La2CrRu3P4 in P-4m2, No. 115 by optB88-vdW (remark: doubtful) → electronic density of states near the Fermi level (within about 0.2 eV) 0.652 states/eV per atom
Ba3Y4O9 in R3, No. 146 by PET-OMAD-S (machine-learned potential) → average volume per atom 16.7 Å³ per atom
LaY2RhPd2Ge3 in Amm2, No. 38 by r2SCAN → E_f -0.96 eV per atom
Y2ScAlO6 in C2/m, No. 12 by HSE06 → E_f -3.54 eV per atom
TaRh2B4 in Immm by AM05 → electronic density of states near the Fermi level (within about 0.2 eV) 0.212 states/eV per atom
ordered Hg0.25Zn0.75S0.5Se0.5 in R3m, No. 160 by LMBJ → harmonic mean of the directional hole effective masses 0.510 m₀
Mg2Cd5S5Se2 in Cm, No. 8 by optB88-vdW → calculated energy band gap 1.33 eV
PtGeNiSi3 in Pm, No. 6 by HSE06 → calculated energy band gap 0.00 eV
MgLaYAl in P4/nmm by vdW-DF2 → electronic density of states near the Fermi level (within about 0.4 eV) 0.869 states/eV per atom, energy difference ΔE with respect to the F-43m ordered configuration 15.05 meV/atom
Pt4AuNi5 in P4/mmm, No. 123 by EAM (force field) → arithmetic mean of the Voigt and Reuss shear moduli 53.63 GPa, modulus of elasticity (Hill average) 147.6 GPa, single-crystal elastic constant C11 284.1 GPa, single-crystal elastic constant C12 142.0 GPa, single-crystal elastic constant C13 179.0 GPa, single-crystal elastic constant C33 218.6 GPa
NiAs-type NbS in P63/mmc, No. 194, -1.5% uniaxial strain along [11-20] by HSE06 → electronic density of states near the Fermi level (within about 0.2 eV) 0.544 states/eV per atom, mean Fermi speed 6.566 10⁵ m/s, strain energy 1.838 meV/atom, uniaxial stress (+ tensile, − compressive) -2.797 GPa
ordered Sc3Hf0.5Zr0.5O in Cm, No. 8 by AM05 → electronic density of states near the Fermi level (within about 0.2 eV) 1.152 states/eV per atom